DFT results

At the rMS-RPBEl level, hexagonal TiNiIn (P63/mmc, No. 194) (remark: doubtful: it includes the strain energy of another functional's geometry) shows an E_f of -0.28 eV/atom.

At the DFT (r2SCAN) level, tetragonal MgMnSe2 (P4/mmm, No. 123) (1 + 1 superlattice) (remark: not the ground state) shows an E_f of -1.17 eV/atom.

At the optB86b-vdW level, monoclinic TlInSn2Bi2 (Pm, No. 6) (2 + 2 superlattice) (remark: doubtful: it includes the strain energy of another functional's geometry) shows an E_f of 0.03 eV/atom.

According to r²SCAN+D3(BJ), a sheet of NiO2 has an E_f of -0.84 eV/atom.

At the DFT (r2SCAN) level, TaNbCo4 (Pmma) (2 + 2 superlattice) shows an E_f of -0.03 eV/atom.

At the hybrid DFT (HSE06) level, tetragonal LaYMgAl (P4mm, No. 99) (remark: doubtful: it includes the strain energy of another functional's geometry) shows an E_f of -0.33 eV/atom.

At the optB88-vdW level, orthorhombic MnCoSi (Pnma, No. 62) (remark: doubtful: it includes the strain energy of another functional's geometry) shows an E_f of -0.36 eV/atom.

At the SCAN level, cubic HfNi4Hg (F-43m, No. 216) (remark: doubtful: it includes the strain energy of another functional's geometry) shows an E_f of -0.32 eV/atom.

At the DFT (r2SCAN) level, tetragonal LaAg2AlIn (P4/mmm, No. 123) (2 + 2 superlattice) shows an E_f of -0.38 eV/atom.

According to hybrid DFT (HSE06), NaAgCdSe2 (P3m1) has an E_f of -0.73 eV/atom.

At the WC level, LaCuAu2 (Cmcm) (remark: doubtful: it includes the strain energy of another functional's geometry) shows an E_f of -0.47 eV/atom.

According to MACE-MPA-0+D3(BJ) (machine-learned potential), Mg2SnGeO6 (C2/m) (1 + 1 superlattice) has an E_f of -2.23 eV/atom.